Simulation summary

| Compound | Symmetry | Case | Method | Remark | Result |
|---|---|---|---|---|---|
| C4H11NO2 | P21/c | at 3 GPa | r2SCAN-L | - | computed min. direct gap 5.716 eV |
| rhombohedral Al₄CoCu₂ | R3̄m | - | AM05 | - | total magnetic moment per atom 0.09 μB per atom |
| tetragonal Au₈TaZr | P4/m | - | HSEsol | - | computed band gap Eg 0.00 eV |
| Li2Ba2BiSb | Imma | +2% biaxial strain in the (001) plane | r2SCAN | - | ΔE vs. the undeformed cell 4.174 meV atom⁻¹; mean in-plane stress (negative in compression) 1.128 GPa |
| triclinic Al₃P₄S₁₂ScSe₄ | P1 | - | HSE06 | - | CBM effective mass 0.83 m0 |
| cubic GeLiLuNi | F4̄3m | - | PBEsol | - | elastic stiffness coefficient c44 69.47 GPa; Poisson's ratio from the Hill-averaged bulk and shear moduli 0.258; polycrystalline longitudinal elastic wave velocity vl 4.554 km/s; vt (polycrystal) 2.601 km/s; Debye temperature (elastic) 353.3 K |
| tetragonal BCFeTi | P4/nmm | - | PBEsol | not the ground state | total magnetic moment per atom 0.32 μB per atom |
| rhombohedral BeHgSe₄Zn₂ | R3m | - | r2SCAN | - | computed min. direct gap 0.821 eV |